O6Pb2SnTi(100) slab (space group I4/m), 11.4 Å slab / PBE / mean nearest-neighbor separation 2.056 Å / vertical distance between the film's topmost and bottommost nuclei 10.96 Å / smallest interatomic separation 1.746 Å
BiNaSSe(11-20) slab (space group R3m), 6.2 Å slab / SevenNet-0 (machine-learned potential) / surface energy 0.5 J/m^2